First-principles data

Task: estimate the r2SCAN+rVV10 result for the etch step (*Si)2(*SiH)SiI + I(g) → (*Si)2SiI2 + *SiH• (I• breaking the Si-Si dimer bond) on H-terminated Si(100)-(2×1), one H per dimer atom (1.18 nm² cell) (remark: without the halogen atom's spin-orbit coupling).
Answer: zero-point correction to the adsorption energy before reaction 0.01 eV